Computed values

Within ωB97M-V/SMD//B3LYP-D4, the aqueous cleavage of the Si-N bond of SiCl(OH)2-NHSiH3 (a cluster model of nitride with leftover Cl) by two HF (3 further explicit waters, etchant at 1 mol/L, its parts already together, associative path) (remark: this method missed its lab check) is found to have a relative Gibbs energy of the pre-reactive complex (25 °C, separated reactants as zero) of 26.6 kJ/mol, a free energy of TS1 with respect to the isolated reactants at 25 °C (Si–F formation with 2 H transfers) of 48.2 kJ/mol, a ΔG(INT1, adduct) at 25 °C relative to separated reactants of 11.5 kJ/mol, a G(TS2) − G(separated reactants) for H transfer at 25 °C of 15.9 kJ/mol, a ΔG of the second intermediate vs. separated reactants (adduct, 25 °C) of -18.8 kJ/mol and a relative Gibbs energy of TS3 (Si-N scission, 25 °C, separated reactants = 0) of 1.3 kJ/mol. Randomly placed Si atoms on Al sites in CuAl2 [I4/mcm] (11.9 per 100 lattice sites, or 18% of the Al sites) was studied in GGA-PBEsol, where its closest Si···Si contact equals 2.47 Å, its minimum interatomic distance r_min for Si-Cu pairs equals 2.44 Å, its minimum interatomic distance r_min for Si-Al pairs equals 2.53 Å, its closest Cu···Cu contact equals 2.34 Å, its minimum interatomic distance r_min for Cu-Al pairs equals 2.48 Å and its closest Al···Al contact equals 2.64 Å. A defect pair of Hf substituting for Al and H at an interstitial site in theta-aluminum oxide [No. 12] (in its lowest form at each charge) was studied in r²SCAN (remark: the pair may not be bound; not checked against measurements), where its (2+/0) transition level above the valence band equals 2.53 eV, its pressure coefficient of the (+2/0) transition level relative to the valence band maximum equals -2 meV/GPa and its d[E_C − ε(+2/0)]/dP equals 47 meV/GPa. Within HSE06+D3(BJ), an interstitial H defect in the near-interface region of an amorphous Al2O3/monolayer MoS2 stack (5.7 Å into the amorphous Al2O3 from interface 2, bonded to 1 O at charge +1, bonded to 2 Al at charge -1) (remark: one site in one model; one charge is only metastable; its depth differs with its charge; this method missed its lab check; includes rebonding) is found to have a ΔQ (+1/0) of 4.8 amu^½ Å. a single Cl adatom on Rh(111) was studied in transition-state theory on r2SCAN+rVV10 with PBEsol's prefactor (remark: this method missed its lab check on barriers; the slab's magnetism may be an artefact; only a scale, as the barrier is under 3 kT), where its hop frequency per pathway in the easiest direction at 400 °C equals 2.4e+11 s⁻¹. Within r2SCAN on r2SCAN+rVV10 geometries, an F atom (bonded to Ta) of intact adsorbed TaF5 on uncovered (110) face of molybdenum (coverage 0.89 per nm²) (remark: partly dissociated, with a bond stretched by over 18%) is found to have an atoms-in-molecules (AIM) charge on F in the ground state of -0.64 e, a Bader charge on F in the core-hole state, including the charge of the hole of 0.02 e and a ΔN_Bader of the adsorbate (core-hole state minus ground state, overestimates charge transfer) of 0.81. Within rev-vdW-DF2, the reaction 3/4 Pt(s) + N2O(g) → 1/4 Pt3O4(s) + N2(g) (remark: not checked against measurements) is found to have a ΔE_elec of reaction of -1.22 eV, a Δ_rG at 200 °C, p_i = 1 bar for every gas of -1.18 eV, a Δ_rG at 300 °C, p_i = 1 bar for every gas of -1.16 eV and a Δ_rG at 400 °C, p_i = 1 bar for every gas of -1.15 eV. Within RPBE on r2SCAN geometries, the recoil ejection of CuH from the surface of initially clean Cu(111) with 6.1 H atoms added per nm² (kick along the outward normal to the group CuH as a whole with ligands that it shared with its neighbours, which has 9 Cu-Cu, 1 Cu-H and 2 H-Cu bonds to the surface and whose Cu lies 0.94 Å below the highest atom, 0.66 nm² cell at 0 K) (remark: the same calculation in r2SCAN missed its lab check on differences between elements' cohesive energies) is found to have an E_removal (neutral CuH to infinite separation, unrelaxed) of 3.58 eV.